Calculated properties

hydroxylated β-Ga<sub>2</sub>O<sub>3</sub>(010) (5.8 terminal OH/nm², 5.8 bridging OH/nm²), Mo atom (in F6Mo; bonded to 6 F, and to O of the surface) of reacted MoF6 (split into F5MoO (with O from the slab, on Ga) and F (on Ga)), adsorbed at an areal density of 0.73/nm²; r2SCAN on r2SCAN+rVV10 geometries (remark: other products may be lower; less sure, as electrons probably drifted into a level that the hole pulls down); Bader charge of Mo (with the core hole, counting its charge): 2.76 e; adsorbate's gain of Bader electrons with the core hole (which overstates the charge transfer): 0.55
dimerized Si<sub>0.5</sub>Ge<sub>0.5</sub>(100)-(2×1) with all dimer atoms singly capped by hydrogen, etch step Cl2(g) → Cl (on a further Ge) + Cl (on a further Si), with the surface's Si-Ge parted (the first reaction of Cl2 near the Ge-Si back bond of (*Ge)(*Si)(*SiH)GeH), at a site with one Ge that starts bonded to H at 1.54, Si at 2.40, Si at 2.46 and Ge at 2.44 Å, 1.22 nm² cell; HSE06-D3(BJ)//r2SCAN+rVV10 (remark: not checked against measurements; one random arrangement of the alloy); adsorption energy before reaction (negative if bound): -0.28 eV; reaction energy (from the separated reactants to the product): -3.16 eV
amorphous oxide with a metal composition of In:Ga:Zn = 2:3:1, O atom (bonded to 4 In at 2.08 to 2.43 Å), non-defective cell, melt-quench realization 5; r2SCAN with semicore states (remark: such values missed their lab check; a learned potential made the glass); quadrupole coupling C_Q of ¹⁷O: 2.79 MHz
the aqueous cleavage of the Ge-O bond of Ge(OH)-OGeOH (a cluster model of GeO) by HF with H3O⁺, 3 further explicit waters, etchant at 1 mol/L, its parts already together, associative path; ωB97M-V/SMD//B3LYP-D4 (remark: this method missed its lab check); electronic energy of the product complex relative to the separated reactants: -117.6 kJ/mol
paired Nb_W and F_Se substitutionals at adjacent sites in free-standing monolayer 2H-WSe<sub>2</sub>; hybrid DFT (HSE06) (remark: not checked against measurements); formation energy when neutral (from bcc Nb, F2 gas, bcc W and solid Se): -2.72 eV
clean C54-TiSi<sub>2</sub>(001), surface Ti atom (bonded to 8 Si, and to Cl of the adsorbate; 0.1 Å above the adsorbate-free surface's top heavy atom; one of 2 alike) beside reacted MoCl5 (split into Cl3Mo (on Si and Ti) and 2 × Cl (on Ti)), adsorbed at an areal density of 0.64/nm²; RPBE ΔSCF on r2SCAN+rVV10 geometries (remark: its lab check passed, but had no case like this; the thin slab distorts; the surface is metastable, as it has a lower form; may be in another magnetic state; other products may be lower); core-level Ti 2p3/2 binding-energy shift (relative to the substrate's own line): 0.74 eV
hydroxylated hexagonal La<sub>2</sub>O<sub>3</sub>(0001) with a surface OH concentration of 10.0 × 10¹⁴ cm⁻², surface O atom (bonded to 2 La, and to W of the adsorbate; 0.2 Å above the adsorbate-free surface's top heavy atom) beside the adsorbed product of the step O-H* + WF6 → O-WF5* + HF, adsorbed at an areal density of 0.83/nm²; r2SCAN ΔSCF on r2SCAN+rVV10 geometries (remark: its lab check passed, but had no case like this; one of several forms of this termination; the surface is metastable, as it has a lower form; the substrate's O line converged slowly; the product may have lower forms); initial-state part of the O 1s shift (relative to the substrate's own line): 1.40 eV
bare Pd(111), C atom (bonded to H, O and 2 C) of intact adsorbed iPrOH, coverage 0.95 per nm²; r2SCAN ΔSCF on r2SCAN+rVV10 geometries; core-level C 1s binding energy (from the Fermi level, calibrated to one measured line): 286.32 eV
[Sn(C<sub>2</sub>H<sub>7</sub>O<sub>7</sub>P<sub>2</sub>)(H<sub>2</sub>O)<sub>4</sub>]⁺ dissolved in water, roughly square pyramidal, singlet, ligand bound by 1 phosphoryl O, protonated at alcohol O and phosphoryl O ×3; ligand, in any protonation state: 1-hydroxyethane-1,1-diphosphonate; ωB97M-V/SMD//B3LYP-D4 with no outer waters; Wiberg bond order from Sn to the ligand's phosphoryl O: 0.43; lowest Wiberg bond order from Sn to water: 0.11; highest Wiberg bond order from Sn to water: 0.36
amorphous ternary oxide containing gallium and zinc in a mole ratio of 1 to 5, O atom (bonded to 1 Ga and 2 Zn; 3.23 Å from the defect) at interstitial H (charge -1; as H on metal; nearest metals Zn at 1.7 Å, Zn at 1.7 Å, Zn at 2.2 Å, Zn at 2.8 Å and Zn at 3.4 Å); DFT (r2SCAN) (remark: such values missed their lab check; a learned potential made the glass; usually not the lowest form at this charge; the sign means little, as η is near 1); quadrupole coupling C_Q of ¹⁷O: -3.81 MHz; field-gradient asymmetry η: 0.98
free-standing (001) slab of polar orthorhombic (Pca21) HfO<sub>2</sub> with 6 cation layers, P along c, 1×2 supercell, 2 × (OH⁻ on the P+ face, H⁺ on the P− face), 1 Nb_Hf and 1 N_O per 52 Å² cell, dopants in the central layers; r2SCAN+rVV10 (remark: not checked against measurements); mean change on doping in the bond vectors of cation layer 1 (counted from the polarization's positive face): 0.01 Å; mean change on doping in the bond vectors of cation layer 2 (counted from the polarization's positive face): 0.01 Å; mean change on doping in the bond vectors of cation layer 3 (counted from the polarization's positive face): 0.05 Å; mean change on doping in the bond vectors of cation layer 4 (counted from the polarization's positive face): 0.06 Å; mean change on doping in the bond vectors of cation layer 5 (counted from the polarization's positive face): 0.03 Å; mean change on doping in the bond vectors of cation layer 6 (counted from the polarization's positive face): 0.02 Å
the reaction HCOOH* → COOH* + H* on Ru(0001) precovered with 5.9 CH3 per nm², 1.02 nm² cell; RPBE//rev-vdW-DF2; activation barrier from the adsorbed reactant: 0.73 eV; reverse activation barrier from the separately adsorbed products: 1.45 eV; energy of the transition state less that on the clean surface, both relative to the gas: 0.40 eV
amorphous oxide with a metal composition of In:Ga:Zn = 1:2:1, O atom (neighbours Ga at 1.84 Å (which has 3 O), Ga at 1.88 Å (5 O), Zn at 2.01 Å (4 O), Zn at 2.49 Å (5 O); 4.88 Å from the defect) at an O vacancy holding one H (charge 0; as H on metal; the missing O was bonded to 1 In and 2 Ga; nearest metals Ga at 1.8 Å, Ga at 2.3 Å, Ga at 3.1 Å, In at 3.4 Å and Ga at 3.5 Å); HSE06 on r2SCAN geometries (remark: not checked against measurements; a learned potential made the glass; this form is never the stable one in HSE06); isotropic ¹⁷O hyperfine coupling: -82.0 MHz; principal ¹⁷O hyperfine value (smallest in size): -67.0 MHz; principal ¹⁷O hyperfine value (middle in size): -67.0 MHz; principal ¹⁷O hyperfine value (largest in size): -111 MHz
amorphous Al<sub>2</sub>O<sub>3</sub> layer between (110)-oriented molybdenum electrodes with an additional 6.2 oxygen atoms per square nanometre, O atom (bonded to 2 Al at 1.70 to 1.72 Å with an angle of 142°; 3.1 Å from the defect's centre; 2.7 Å into the amorphous Al2O3 from the electrode's outer plane) at Si on Mo's site (0.3 Å into the electrode from the electrode's outer plane) in a stack; LAK ΔSCF on r2SCAN geometries (remark: atoms' shifts narrowly missed their lab check; one small model of the interface; the stack has a lower, rebuilt form); core-level O 1s binding-energy shift (relative to the same atom without the defect): -0.65 eV
amorphous oxide with a metal composition of In:Ga:Zn = 1:4:1, Ga atom (bonded to 4 O; 3.70 Å from the defect) at an O vacancy (charge +2; the missing O was bonded to 3 Ga; nearest metals Ga at 2.4 Å, Ga at 2.7 Å, Ga at 2.9 Å, Ga at 3.3 Å and Ga at 3.5 Å); HSE06 on r2SCAN geometries (remark: such values missed their lab check; a learned potential made the glass; the sign means little, as η is near 1); quadrupole coupling C_Q of ⁷¹Ga: -15.6 MHz
Br segregated at the Σ5 (210)[001] symmetric tilt grain boundary in bcc Mo, one impurity atom per 0.89 nm²; DFT (r2SCAN) (remark: only its sign was checked against measurements); Rice-Wang change in the work of separation per solute atom (negative if embrittling) (solute at its most stable site on either fracture surface): -4.78 eV; change in the work of separation per area (solute at its most stable site on either fracture surface): -0.86 J/m²
wurtzite InN (P63mc), Si on In's site, charge +1, no free-carrier scattering, 1e20 defects/cm³; HSE06 (partly with r2SCAN force constants) + T-matrix and Boltzmann transport (remark: the same calculation in r2SCAN missed its lab check on dopants that give free carriers; the defect's scattering is probably a little low); lattice thermal conductivity at 300 K (perpendicular to c): 65.5 W/(m K); lattice thermal conductivity at 300 K (along c): 69.0 W/(m K)
hexagonal GaN, Mn–S complex (Mn<sub>Ga</sub>–S<sub>N</sub>), charge 0, spin 5/2, about Cs symmetry, nucleus: Ga with 4 N at 1.91 to 1.96 Å, 3.22 Å from the atom with the most spin, mean of 2 alike; r2SCAN on HSE06 geometries; quadrupole coupling eQVzz/h of ⁶⁹Ga: -9.31 MHz; net spin on the atom (in its Voronoi cell): 0.009 electrons
4H-CSi (P6<sub>3</sub>mc), Mg–vacancy complex (Mg<sub>Si</sub>–V<sub>C</sub>), 4H polytype, charge -2, on the C site with 4 Si at 1.88 to 1.90 Å and the Si site with 4 C at 1.88 to 1.89 Å, atom: C with 3 Si at 1.81 to 1.82 Å and 1 Mg at 2.10 Å, 2.1 Å from the defect; DFT (r2SCAN) (remark: the vacancy's electrons may be shared out unevenly); Bader charge of C (ground state): -2.75 e; change in the Bader charge of C (from the perfect crystal): -0.02 e
HF-assisted aqueous peroxyacetic acid oxidation of Si-H in the Si(SiH<sub>3</sub>)(OH)<sub>2</sub>-H model cluster of silicon, 3 additional explicit water molecules, 1 M preassociated etchant, stepwise oxidation; LC-ωPBE-D3(BJ)/SMD//B3LYP-D4 (remark: this method missed its lab check); Gibbs energy barrier at 25 °C (largest rise from the reactants or any minimum reached first): 116.4 kJ/mol; log10 of the Eyring rate per bond in s⁻¹ (25 °C, 1 mol/L of preassociated etchant): -7.6
amorphous oxide with a metal composition of In:Ga:Zn = 2:1:1, O atom (neighbours In at 2.07 Å (which has 5 O), In at 2.23 Å (6 O), In at 2.27 Å (6 O), In at 2.39 Å (5 O); 2.26 Å from the defect) at an O vacancy (charge +2; the missing O was bonded to 3 In and 1 Ga; nearest metals In at 2.2 Å, In at 2.3 Å, Ga at 2.4 Å, In at 2.5 Å and In at 3.3 Å), smeared by 1 eV, energy axis anchored to the peak position measured for ZnO; LAK with a full core hole on r2SCAN geometries (remark: such values missed their lab check; a learned potential made the glass); onset of the O K-edge absorption (where the cross-section reaches 0.25 Mb): 531.19 eV; centroid of the O K-edge absorption (over 528 to 548 eV): 538.17 eV; peak energy of the O K-edge absorption (1st of 2 peaks): 532.6 eV; peak energy of the O K-edge absorption (2nd of 2 peaks): 540.8 eV
Si–Cl bond-breaking reaction of Si(SiH<sub>3</sub>)<sub>3</sub>–Cl, a cluster model for Si following halogen-based etching, with OH⁻(aq), 2 additional explicit water molecules, 1 M etchant, direct pathway without adduct formation; DLPNO-CCSD(T)/CBS//B3LYP-D4 plus ωB97M-V/SMD solvation (remark: this method missed its lab check; rough, as its top isn't a saddle); Gibbs energy barrier at 25 °C (largest rise from the reactants or any minimum reached first): 37.3 kJ/mol; log10 of the Eyring rate per bond in s⁻¹ (25 °C, 1 mol/L of etchant): 6.3
rutile GeO<sub>2</sub>, Ag-on-Ge substitution, overall spin moment 1 μB when the defect charge is 0, 2 μB when it is -1; DD-r2SCAN; transition level above valence band (0/-1): 1.79 eV; transition level below conduction band (0/-1): 3.21 eV
W (Pm-3n), P hopping between interstitial positions, PH<sub>3</sub> and H<sub>2</sub> partial pressures of 1 bar each, dilute-solution approximation, compound formation neglected; r2SCAN + harmonic transition-state theory (remark: not checked against measurements); log10 of the permeability in atoms/(m s) (100 °C): -35.9; log10 of the permeability in atoms/(m s) (400 °C): -9.6; log10 of the permeability in atoms/(m s) (800 °C): 2.7
amorphous In-Zn oxide (In:Zn = 1:2), In atom (bonded to 5 O and 1 H; to 5 O without the defect; 2.04 Å from the defect) at interstitial H (charge -1; as H on metal; nearest metals In at 1.9 Å, In at 2.0 Å, Zn at 2.8 Å, In at 2.9 Å and Zn at 3.1 Å); LAK on r2SCAN geometries (remark: such values missed their lab check, which had only other elements; a learned potential made the glass; usually not the lowest form at this charge); quadrupole coupling C_Q of ¹¹⁵In: 159 MHz
silver on the Ru sublattice at the Σ3 (111)[1-10] symmetric tilt grain boundary in RuAl with the CsCl structure, with 6.49 solute atoms per square nanometre; DFT (r2SCAN) (remark: the solute's site lies off the boundary plane); shortest Ag-Al distance: 2.66 Å; shortest Ag-Ru distance: 2.92 Å; Bader charge of the Ag solute: -0.90 e; expansion normal to the boundary, relative to the clean one: 0.18 Å
bond scission SiH<sub>3</sub>CH<sub>3</sub>* → SiH<sub>2</sub>CH<sub>3</sub>* + H* on Ru/Si-terminated CsCl-structure RuSi(110) bearing 2.1 coadsorbed trimethylenemethane per nm², 0.97 nm² cell, tmm: trimethylenemethane; harmonic transition-state theory on RPBE//rev-vdW-DF2 (remark: it may split as it lands); log10 of the forward rate constant in s⁻¹ (200 °C): 6.9; log10 of the forward rate constant in s⁻¹ (300 °C): 8.0; log10 of the forward rate constant in s⁻¹ (400 °C): 8.7
amorphous ternary oxide containing gallium and zinc in a mole ratio of 5 to 1, O atom (of a hydroxyl; neighbours Ga at 1.84 Å (which has 4 O), Zn at 2.08 Å (4 O); H at 0.981 Å; 0.98 Å from the defect) at interstitial H (charge +1; as a hydroxyl; nearest metals Ga at 2.4 Å, Zn at 2.5 Å, Ga at 3.0 Å, Ga at 3.1 Å and Ga at 3.2 Å); r2SCAN with a full core hole (remark: such values missed their lab check; a learned potential made the glass); shift of the onset of the O K-edge absorption (relative to the same atom without the defect): 1.68 eV; shift of the centroid of the O K-edge absorption (relative to the same atom without the defect): 0.64 eV
Mo<sub>3</sub>Si (Pm-3n), Cr<sub>3</sub>Si prototype, [100] tensile loading, all other stresses zero; DFT-PBEsol; true tensile stress (at 1% tensile strain): 4.13 GPa; true tensile stress (at 2.5% tensile strain): 9.75 GPa; true tensile stress (at 5% tensile strain): 17.7 GPa; true tensile stress (at 7.5% tensile strain): 24.1 GPa; true tensile stress (at 10% tensile strain): 29.2 GPa; true tensile stress (at 12.5% tensile strain): 33.1 GPa
gaseous SiCl2(hmds), name: (bis(trimethylsilyl)amido)dichlorosilicon; ωB97M-V//ωB97X-D3(BJ) (remark: not checked against measurements); adiabatic electron affinity: 2.47 eV
alpha-quartz SiO2 (P3221), C on O's site next to interstitial Na, charge 0, spin 1/2, about C1 symmetry, nucleus: Si with 3 O at 1.61 to 1.64 Å and 1 C at 1.82 Å, 1.82 Å from the atom with the most spin; PBEsol on HSE06 geometries; net spin on the atom (in its Voronoi cell): 0.018 electrons
molybdenite (MoS<sub>2</sub>) (P6<sub>3</sub>/mmc), F-on-S substitution, overall spin moment 0 μB when the defect charge is +1, 1 μB when it is 0; HISS + one-dimensional multiphonon theory with HSE06 coupling (remark: the carrier changes its orbital on the way; from an extrapolated curve; other routes probably dominate; such values missed their lab check badly, and real capture can be far faster); direct multiphonon capture cross-section at 300 K (electron capture at charge +1): 1.9e-17 cm²